{"compound": "Ag2Co3Mo2", "space_group": "R3m, no. 160", "method": "MACE-MPA-0 (machine-learned potential)", "arithmetic mean of the Voigt and Reuss shear moduli [GPa]": 44.26, "Hill-averaged Young's modulus [GPa]": 121.3, "C11 [GPa]": 254.4, "C12 [GPa]": 161.2, "C13 [GPa]": 88.77, "C33 [GPa]": 234.8}
{"compound": "AlGa4InN6", "space_group": "P3, no. 143", "method": "PET-OMAD-S (machine-learned potential)", "arithmetic mean of the Voigt and Reuss shear moduli [GPa]": 92.15, "Hill-averaged Young's modulus [GPa]": 234.7, "C11 [GPa]": 307.7, "C12 [GPa]": 122.0, "C13 [GPa]": 90.22, "C33 [GPa]": 333.2}
{"compound": "As7B6In", "space_group": "R3, no. 146", "method": "PET-OMat-S (machine-learned potential)", "arithmetic mean of the Voigt and Reuss shear moduli [GPa]": 83.31, "Hill-averaged Young's modulus [GPa]": 199.0, "C11 [GPa]": 224.3, "C12 [GPa]": 52.77, "C13 [GPa]": 44.46, "C33 [GPa]": 243.6}
{"compound": "AlIn5P4Sb2", "space_group": "P3m1, no. 156", "method": "DFT-PBEsol", "arithmetic mean of the Voigt and Reuss shear moduli [GPa]": 27.07, "Hill-averaged Young's modulus [GPa]": 70.25, "C11 [GPa]": 97.94, "C12 [GPa]": 39.24, "C13 [GPa]": 33.57, "C33 [GPa]": 113.0}
{"compound": "GeSeTi", "space_group": "P4/nmm, no. 129", "method": "DFT-PBEsol", "arithmetic mean of the Voigt and Reuss shear moduli [GPa]": 82.67, "Hill-averaged Young's modulus [GPa]": 201.2, "C11 [GPa]": 218.6, "C12 [GPa]": 79.80, "C13 [GPa]": 62.61, "C33 [GPa]": 219.4}
{"compound": "Mn3TaZr2", "space_group": "P4/mmm, no. 123", "method": "MACE-MPA-0 (machine-learned potential)", "arithmetic mean of the Voigt and Reuss shear moduli [GPa]": 75.44, "Hill-averaged Young's modulus [GPa]": 194.9, "C11 [GPa]": 297.7, "C12 [GPa]": 92.04, "C13 [GPa]": 90.42, "C33 [GPa]": 263.7}
{"compound": "BrF6K", "space_group": "R-3m, no. 166", "method": "DFT-r2SCAN", "arithmetic mean of the Voigt and Reuss shear moduli [GPa]": 10.38, "Hill-averaged Young's modulus [GPa]": 27.08, "C11 [GPa]": 40.34, "C12 [GPa]": 20.28, "C13 [GPa]": 9.77}
{"compound": "Cd2HgTe5Zn2", "space_group": "R3m, no. 160", "system": "R3m-ordered, unlike-pair fraction 30%", "method": "Stillinger-Weber (force field)", "arithmetic mean of the Voigt and Reuss shear moduli [GPa]": 18.91, "Hill-averaged Young's modulus [GPa]": 50.06, "C11 [GPa]": 79.66, "C12 [GPa]": 36.13, "C13 [GPa]": 30.92, "C33 [GPa]": 72.00}
{"compound": "Cu3MoTe4", "space_group": "P-43m, no. 215", "method": "DFT-r2SCAN", "remark": "doubtful: the cells may be in different spin or electronic states, so their differences needn't come from the stated change", "arithmetic mean of the Voigt and Reuss shear moduli [GPa]": 15.30, "Hill-averaged Young's modulus [GPa]": 39.28, "C11 [GPa]": 42.32, "C12 [GPa]": 24.18}
{"compound": "Ge3Pb", "space_group": "P-4m2, no. 115", "method": "PET-OMat-S (machine-learned potential)", "arithmetic mean of the Voigt and Reuss shear moduli [GPa]": 23.25, "Hill-averaged Young's modulus [GPa]": 59.78, "C11 [GPa]": 79.28, "C12 [GPa]": 25.51, "C13 [GPa]": 35.19, "C33 [GPa]": 67.59}
{"compound": "NiNa2Mn2O6", "space_group": "R3", "method": "PET-OMat-S+D3(BJ) (machine-learned potential)", "arithmetic mean of the Voigt and Reuss shear moduli [GPa]": 50.76, "Hill-averaged Young's modulus [GPa]": 129.8, "ν_H": 0.279, "longitudinal sound velocity v_l (polycrystalline) [km/s]": 6.237, "isotropic aggregate V_S [km/s]": 3.454, "θ_D^el [K]": 514.8}
{"compound": "Co9Ta2Ti", "space_group": "R3m, no. 160", "method": "EAM (force field)", "arithmetic mean of the Voigt and Reuss shear moduli [GPa]": 68.24, "Hill-averaged Young's modulus [GPa]": 183.3, "C11 [GPa]": 299.3, "C12 [GPa]": 161.6, "C13 [GPa]": 129.7, "C33 [GPa]": 307.6}